Calculations on CsAgPtF6 (cesium silver platinum fluoride) [P312] (on the lattice of RbAgPtF6) with HSE06 yield a calculated band gap of 4.06 eV.
Calculations on Cs2LiLuI6 [P4/mmm] (P4/mmm order with 33% unlike pairs) with HSE06 yield a calculated band gap of 2.51 eV.
With LAK, we obtain for GaSiO3 [P-31m] (+1.5% shear strain between [1-100] and [0001]) (remark: doubtful: the cell may not be fully relaxed) a calculated band gap of 4.60 eV.
With LDA, we obtain for intermetallic TaMnNiRh [I-4m2] (on the lattice of TaMnIrRh) a calculated band gap of 0.00 eV.
Calculations on CaNiO [P42/mmc] (on the lattice of CaNiN) with r2SCAN yield a calculated band gap of 0.00 eV.
With HSE06@PBE, we obtain for MgLaLuO4 [Aem2] a calculated band gap of 5.81 eV.
Calculations on InGa2N2Sb [P3m1] (on the lattice of InAl2N2Sb) with rev-vdW-DF2 yield a calculated band gap of 0.00 eV.
With HSE06, we obtain for Zr2CoNiSi2 (zirconium cobalt nickel silicide) [C2/m] (-1.5% uniaxial strain along [100]) a calculated band gap of 0.00 eV.